DFT results

Sc2TiAl (space group P4/mmm) | r²SCAN | electric field gradient Vzz at Sc 0.71 ×10²¹ V/m² | EFG asymmetry (Sc) 0.22 | absolute value of eQV_zz/h at the scandium nucleus 3.77 MHz | highest NQR transition frequency for Sc 0.803 MHz | electric field gradient Vzz at Ti -2.84 ×10²¹ V/m² | EFG asymmetry (Ti) 0.00
Ni4Al3Si (space group R3) | r²SCAN | electric field gradient Vzz at Al -1.74 ×10²¹ V/m² | EFG asymmetry (Al) 0.26 | absolute value of eQV_zz/h at the aluminum nucleus 6.16 MHz | highest NQR transition frequency for Al 1.82 MHz | electric field gradient Vzz at Si -3.18 ×10²¹ V/m² | EFG asymmetry (Si) 0.00
Sc2CoSi3 (space group Cm) | r²SCAN | electric field gradient Vzz at Co -2.34 ×10²¹ V/m² | EFG asymmetry (Co) 0.64 | absolute value of eQV_zz/h at the cobalt nucleus 23.7 MHz | highest NQR transition frequency for Co 4.86 MHz
Ca3IrZn (space group P21/c) | r²SCAN | electric field gradient Vzz at Zn -6.41 ×10²¹ V/m² | EFG asymmetry (Zn) 0.24 | absolute value of eQV_zz/h at the zinc nucleus 18.9 MHz | highest NQR transition frequency for Zn 5.61 MHz